* wurtzite AlN containing 16.7 at.% boron relative to total cations, (0001) film with εxx = εyy = 0% in the film plane, one Al₄₀B₈N₄₈ SQS supercell, all dipoles reversed together via the layered hexagonal structure: HSE06 on r²SCAN+rVV10 geometries theoretical band gap (at the transition state) 4.43 eV
* wurtzite AlN with 8.33% Y on the cation sublattice, the Y atoms occupying only every other basal plane, unstressed, Al₄₄Y₄N₄₈ simulation cell, polarization switching of 48 f.u. along the lowest unconstrained path identified: HSE06 on r²SCAN+rVV10 geometries theoretical band gap (at the transition state) 4.49 eV
* perovskite BaTiO₃ with 3 Ti replaced by Zr in a supercell of 8 formula units, single SQS, zero stress, space group Cm: HSE06 on r²SCAN+rVV10 geometries (remark: not checked against measurements) theoretical band gap 4.13 eV
* orthorhombic antipolar ZrO₂ (space group No. 61, Pbca) containing samarium on 18.8% of its cation sites and charge-balancing oxygen vacancies on 4.69% of its O sites, stress-free, Zr₂₆Sm₆O₆₁ SQS supercell, one configuration: r2SCAN (remark: not checked against measurements; a more distorted form of the stress-free antipolar phase is lower; 4f levels left out) theoretical band gap (counting any defect levels) 4.01 eV